DFT results

- RuAl bicrystal (CsCl structure type) with Ru atoms replaced by P at its Σ9 (221)[1-10] symmetric tilt boundary, 1.25 solute atoms per nm²: r2SCAN (remark: not checked against measurements) segregation energy from the same sort of site in bulk RuAl (negative if bound) (most stable site) -1.88 eV